DFT results

Calculations on the (11-20) surface of MnIr3 [P-6m2] (5.4 Å film) with MACE-MPA-0 (machine-learned potential) yield a γ_surf of 2.72 J m⁻².

Calculations on a neutral Se monovacancy (site 2 of 4) in Pt2SnHfSe8 [#12] (24-atom cell, from the pure elements) with PET-OMAD-S (machine-learned potential) (remark: doubtful: it includes the strain energy of another functional's geometry) yield a formation energy of 1.93 eV.

With r2SCAN meta-GGA, we obtain for a thin (100)-oriented layer of Al2Au2Sr (about 9 Å thick (on the ordered crystal's own axes), with Ge for the outermost Al) a WF of 3.98 eV.

With DFT (PBEsol), we obtain for an Al substitutional on Ga (5-fold site) in Ga8Mg3Sr3 [#12] (1 in 16) a DOS within ~0.4 eV of E_F of 0.317 states/eV per atom.